Computed values

Formula & Theory & Remark & Energy barrier for the surface reaction from the adsorbed initial state [eV] \\
\hline
elementary step Mo(PF$_3$)$_6$* + * → Mo(PF$_3$)$_5$* + PF$_3$* on Mo(110) & RPBE//rev-vdW-DF2 & only an estimate, as no saddle converged; a reactant or product has no intact minimum; further bonds break past the saddle; the reactant is unbound in this method, so this means little & 2.18 \\
reaction Ru(C2H5)(Cp)* → Ru(C2H5)* + (Cp)* on Ru(10-11) & r²SCAN+rVV10//rev-vdW-DF2 & the same calculation in rev-vdW-DF2 missed its lab check; the barrier may be far too high, as the path may not begin at the reactant's lowest pose & 0.71 \\